DFT results

With r²SCAN hyperfine tensors in a cluster-correlation expansion, we obtain for the diamond NV⁻ colour centre with strain components of (−1.5, +1.5, 0)% at a ¹³C concentration of 0.685% a Ramsey decay time of 2.30 µs and a T_2 (Hahn echo) of 1.43 ms.